PBEsol run on TiCrH (space group Amm2), (010) surface, 8.0 Å film (remark: doubtful) finished: density of states within about 0.2 eV of the Fermi level = 0.950 states/eV per atom
PBE run on ordered TiSi0.5Ge0.5 (space group #12), (010) face, d_slab = 3.7 Å finished: density of states within about 0.2 eV of the Fermi level = 1.634 states/eV per atom
PBEsol run on ZnPb (space group #221), (110) face, d_slab = 15.5 Å finished: density of states within about 0.2 eV of the Fermi level = 0.498 states/eV per atom
LDA run on CoNiAl2 (space group #123), (110) face, d_slab = 9.9 Å finished: density of states within about 0.2 eV of the Fermi level = 0.556 states/eV per atom
r2SCAN+D3(BJ) run on β-lithium aluminide (space group #227) finished: density of states within about 0.2 eV of the Fermi level = 0.135 states/eV per atom
PBEsol run on GST-124 (space group #166), (10-11) face, d_slab = 7.3 Å finished: density of states within about 0.2 eV of the Fermi level = 0.667 states/eV per atom
PBE run on Ti2NbN3 (space group Immm), (010) surface, 8.6 Å film finished: density of states within about 0.2 eV of the Fermi level = 0.530 states/eV per atom
PBE run on MoNiSi (space group #216), (110) face, d_slab = 5.9 Å (remark: doubtful) finished: density of states within about 0.2 eV of the Fermi level = 0.546 states/eV per atom, largest spin moment on one atom = 0.000 μB
r²SCAN run on NbZrCN (space group #123), (110) face, d_slab = 4.5 Å finished: density of states within about 0.2 eV of the Fermi level = 0.416 states/eV per atom
PBE run on SrGa2Al2 (space group #44) finished: density of states within about 0.2 eV of the Fermi level = 0.224 states/eV per atom
PBEsol run on Hg2In (space group #139), (100) face, d_slab = 9.2 Å finished: density of states within about 0.2 eV of the Fermi level = 0.352 states/eV per atom
PBEsol run on rock-salt nickel monoxide, (110) face, d_slab = 8.7 Å (remark: doubtful: the cells may be in different spin or electronic states, so their differences needn't come from the stated change) finished: density of states within about 0.2 eV of the Fermi level = 0.789 states/eV per atom, spin polarisation near the Fermi level = 9.41 %, largest spin moment on one atom = 1.037 μB
PBEsol run on Nb3CN2 (space group #38), (010) face, d_slab = 13.7 Å finished: density of states within about 0.2 eV of the Fermi level = 0.495 states/eV per atom
r2SCAN+D3(BJ)-ATM run on TaWS4 (space group Cm) finished: density of states within about 0.2 eV of the Fermi level = 0.352 states/eV per atom
PBE run on Ru3Rh4 (space group #12) finished: density of states within about 0.2 eV of the Fermi level = 1.107 states/eV per atom
PBE run on bcc elemental iron (space group #229), (001) face, d_slab = 7.2 Å finished: density of states within about 0.2 eV of the Fermi level = 1.177 states/eV per atom, spin polarisation near the Fermi level = -29.72 %, largest spin moment on one atom = 2.893 μB